| crystal | symmetry | case | functional | remark | result |
|---|---|---|---|---|---|
| m-ZrO2 | - | Si-Sr pair (Si_Zr–Sr_Zr), charge -2, atom: Si with 4 O at 1.61 to 1.69 Å, part of the defect | DFT-r2SCAN | - | QTAIM atomic charge of Si in the ground state 3.16 e |
| cubic ScN | No. 225 | in tension along [111], other stresses relaxed | DFT-r2SCAN | - | volumetric strain at a tensile strain of 1% 0.7 %; volumetric strain at a tensile strain of 2.5% 1.7 %; volumetric strain at a tensile strain of 5% 3.6 %; volumetric strain at a tensile strain of 7.5% 5.5 % |
| perovskite CaTiO3 with 4 La for Ca and 4 Sc for Ti in 8 formula units | - | one quasi-random cell, stress-free, space group P1, pseudocubic axes a ≤ b ≤ c, single domain at 0 K and fixed strain | DFT (LDA) | the same calculation in r2SCAN+rVV10 missed its lab check; the perovskite cell's tilts and polarity may come from its cation order; the cell is polar, so this may be a frozen ferroelectric's response; r2SCAN+rVV10 overestimates undoped CaTiO3's permittivity | εr along c between E = −1 and +1 MV/cm 76.2; induced polarization P_ind at E = 1 MV/cm (along c, stiffer polarity) 5.72 μC cm⁻²; charged energy density at 1 MV/cm along c, in the less polarisable sense 2.41 J/cm³; P_ind (1 MV/cm, c axis, softer polarity) 7.60 μC cm⁻²; stored energy density at 1 MV/cm along c (softer field polarity) 2.82 J/cm³ |
| cubic Y2O3 | Ia-3 | Cu on Y's site, charge +1, spin 1/2, on the Y site with 6 O at a mean 2.28 Å, about C1 symmetry, nucleus: O with 4 Y at 2.28 to 2.37 Å, 2.7 Å from the atom with the most spin | DFT-HSE06 | - | ¹⁷O Fermi contact term -21.0 MHz; ¹⁷O anisotropic hfi parameter (A∥ − a)/2 -18.4 MHz; ¹⁷O CQ -1.74 MHz; quadrupolar asymmetry parameter ηQ 0.60; Voronoi spin population of the atom 0.106 electrons; s contribution to the site's PAW-sphere spin magnetisation 0.003 electrons |